Task: estimate the TPSS result for La4B2O3N2 [#8] (remark: doubtful: it includes the strain energy of another functional's geometry).
Answer: mixing energy relative to La4B2N5 and La4B2O5 in the C2/m structure -78.86 meV/atom